{"formula": "MgAgInSeS2", "sg": "Cm", "xc": "SCAN", "remark": "doubtful: it includes the strain energy of another functional's geometry", "alloy formation enthalpy from the Cm parent compounds MgAgInSe3 and MgAgInS3 [meV per atom]": 11.89}